Simulation summary

the gas-phase reaction SiMe3(iBu) → SiHMe3 + Me2C=CH2 / ωB97M-V//PBE0-D3(BJ) (remark: not checked against measurements) / one-step enthalpic barrier at 298 K 336.5 kJ mol⁻¹ / single-step barrier height in Gibbs free energy at 298 K and 1 bar 339 kJ mol⁻¹ / single-step barrier height in Gibbs free energy at 500 K and 1 bar 341 kJ mol⁻¹ / single-step barrier height in Gibbs free energy at 700 K and 1 bar 343 kJ mol⁻¹
the gas-phase dissociation SeBr(NH2) → SeBr + NH2 / CCSD(T)//ωB97X-D3(BJ) (remark: not checked against measurements) / energy required to break the bond at T = 0 K 2.51 eV
reaction Cu(CH3N(CH3)CH2CH(CH2)O)(dmap)* → Cu(dmap)* + CH3N(CH3)CH2CH(CH2)O* on Al-terminated θ-CuAl2(001), dmap: 1-dimethylamino-2-propoxide / optB88-vdW//rev-vdW-DF2 (remark: this method puts whole depositions too far uphill; a bond is so stretched that an adsorbate may be little more than its pieces; the surface itself rearranges) / reaction energy relative to isolated adsorbed species, without coadsorbate interactions -1.32 eV
amorphous indium gallium zinc oxide with an atomic ratio of In:Ga:Zn = 2:1:1, O atom (bonded to 2 In and 1 Ga; 2.96 Å from the defect) at an O vacancy holding one H (charge +1; as H on metal; the missing O was bonded to 3 In and 1 Ga; nearest metals In at 2.0 Å, Ga at 2.0 Å, In at 2.7 Å, In at 3.3 Å and Ga at 3.6 Å) / LAK on r2SCAN geometries (remark: such values missed their lab check; a learned potential made the glass) / NQCC C_Q for ¹⁷O 4.05 MHz
a-InGaZnO₄ model prepared by cooling at 270 K/ps, O atom (bonded to 3 In and 1 Zn; 3.43 Å from the defect) at an O vacancy holding one H (charge +1; as H on metal; the missing O was bonded to 1 In and 3 Zn; nearest metals Zn at 1.9 Å, Zn at 2.3 Å, In at 2.6 Å, Zn at 2.9 Å and Ga at 3.2 Å) / LAK on r2SCAN geometries (remark: such values missed their lab check; a learned potential made the glass; includes a lasting rearrangement of the glass) / NQCC C_Q for ¹⁷O 2.81 MHz
PTa (I4₁md), free-standing 1.24 nm diameter [110] nanowire, wire stoichiometry Ta₁₈P₁₈, 36-atom 1D unit cell, axial current, 300 K, resolved by projection on spheres around the atoms / r²SCAN (remark: partly reconstructed from the ideal cut; the k-mesh may miscount a channel) / proportion of the total ballistic conductance G_bal on atoms with reduced coordination 70.0 %
Si₂ adsorbed on the (111) facet of CoSi₂ with Si as the terminating layer / optB88-vdW//rev-vdW-DF2 (remark: the same calculation in rev-vdW-DF2 missed its lab check) / ΔE_form (ref. SiH₄(g) and H₂(g)) 0.19 eV
diamond (C), O-vacancy complex (OC–VC), charge -2, spin 1, about Cs symmetry, nucleus: C with 4 C at 1.53 to 1.55 Å, 2.43 Å from the atom with the most spin / HSE / A_iso(¹³C) 14.9 MHz / dipolar ¹³C hyperfine coupling constant T (A∥ = a_iso + 2T) 1.92 MHz / net unpaired spin inside the atomic Voronoi polyhedron 0.029 electrons / local s-channel spin population (PAW-sphere projection) 0.004 electrons / local p-channel spin population (PAW-sphere projection) 0.018 electrons